Calculated properties

r²SCAN gives a Nb_Pt center in platinum ditelluride (P-3m1, #164) (11.1% Nb doping) a lattice constant a of 4.003 Å, a lattice constant c of 5.901 Å, a mean distance from the doped site to its 6 nearest neighbours of 2.816 Å and a change in volume per atom of 4.250 %.
r²SCAN predicts that In6P2As3Sb (P3m1, #156) has a lattice constant a of 3.989 Å and a lattice constant c of 20.11 Å.
r²SCAN predicts that Mg2La3Ag (P4/mmm, #123) has a lattice constant a of 3.943 Å, a lattice constant c of 11.62 Å, a density of 5.270 g/cm³, a mean distance to the nearest neighbour of 3.366 Å and a shortest distance between two atoms of 3.329 Å.
r²SCAN predicts that a Ni_Ge center in A15 triniobium germanide (on 1 of 8 sublattice sites) has a lattice constant a of 5.138 Å, a mean distance from the doped site to its 12 nearest neighbours of 2.870 Å and a change in volume per atom of -0.515 %.
r²SCAN predicts that LuTeH (P-6m2, #187) has a lattice constant a of 3.919 Å, a lattice constant c of 4.153 Å, a density of 9.127 g/cm³, a mean distance to the nearest neighbour of 2.532 Å and a mean distance from Te to its 12 nearest neighbours of 3.071 Å.
r²SCAN predicts that a Li_Cu center in chalcopyrite copper indium disulfide (on 1 of 8 sublattice sites) has a lattice constant a of 5.538 Å, a lattice constant c of 11.15 Å, a mean distance from the doped site to its 4 nearest neighbours of 2.398 Å and a change in volume per atom of 0.756 %.
r²SCAN gives a Cd_Ag center in RbAgHgSe2 (C2/m, #12) (on 1 of 6 sublattice sites) a lattice constant a of 13.90 Å, a lattice constant b of 4.507 Å, a lattice constant c of 10.07 Å, a mean distance from the doped site to its 6 nearest neighbours of 2.956 Å and a change in volume per atom of 1.314 %.
r²SCAN gives Pb substituting for Sn (next to 5 As and 1 S) in Sn4As3S (Cmmm) (1 in 16) a lattice constant a of 8.138 Å, a lattice constant c of 4.057 Å and a mean distance from the doped site to its 6 nearest neighbours of 2.971 Å.
HSE predicts that MgZn5SSe5 (Pm, #6) has a lattice constant a of 6.983 Å, a lattice constant b of 4.024 Å and a lattice constant c of 9.865 Å.
r²SCAN gives a Bi_Ge center (4-fold site) in SnGe2Si3N8 (R3m, #160) (on 1 of 4 sublattice sites) a lattice constant a of 5.804 Å, a lattice constant c of 14.48 Å, a mean distance from the doped site to its 4 nearest neighbours of 2.150 Å and a change in volume per atom of 4.941 %.
r²SCAN gives a Mn_V center (site 1 of 3) in Ti5V3Al2N6 (P3m1, #156) (16.7% Mn doping) (remark: doubtful) a lattice constant a of 2.961 Å.
r²SCAN predicts that an In_Ti center in L12 titanium trialuminide (on 1 of 8 sublattice sites) has a lattice constant a of 3.990 Å, a mean distance from the doped site to its 12 nearest neighbours of 2.870 Å and a change in volume per atom of 2.556 %.
r²SCAN gives a Hf_Lu center in BaLu2O4 (Fd-3m, #227) (12.5% Hf doping) a lattice constant a of 9.777 Å, a mean distance from the doped site to its 6 nearest neighbours of 2.126 Å and a change in volume per atom of -0.329 %.
r²SCAN gives a La_Y center (next to 3 P and 3 Te) in Y8P3Te4Se (R-3m, #166) (on 1 of 16 sublattice sites) a lattice constant a of 8.310 Å, a lattice constant c of 21.23 Å, a mean distance from the doped site to its 6 nearest neighbours of 3.067 Å and a change in volume per atom of 1.176 %.
r²SCAN gives a Bi_S center (site 1 of 3) in wurtz-stannite Ag2CdSiS4 (on 1 of 16 sublattice sites) a lattice constant a of 7.621 Å, a lattice constant b of 7.139 Å, a lattice constant c of 6.694 Å, a mean distance from the doped site to its nearest neighbour of 2.619 Å and a change in volume per atom of 2.305 %.
r²SCAN gives Cd substituting for Zn in chalcopyrite ZnGeP2 (I-42d) (1 in 10) a lattice constant a of 5.475 Å, a lattice constant c of 10.75 Å, a mean distance from the doped site to its 4 nearest neighbours of 2.511 Å and a change in volume per atom of 1.254 %.